Calculated properties

Crystal; Space group; Case; Theory; Remark; Result
ZrTi2N3; P-3m1; -; MACE-MPA-0 (machine-learned potential); -; ΔEf -1.73 eV per atom
Pb3ZrTi2O9; P4mm; -; PBEsol; -; directional harmonic mean hole mass ⟨1/mh*⟩⁻¹ 0.498 m₀
Pd3Au2CoSn2; Pmm2; -; SevenNet-0 (machine-learned potential); not the ground state; ΔEf -0.21 eV per atom
AgPd2Sb; R-3m; pressurized to 4.5 GPa; r²SCAN; -; DOS within ~0.2 eV of EF 0.381 states/eV per atom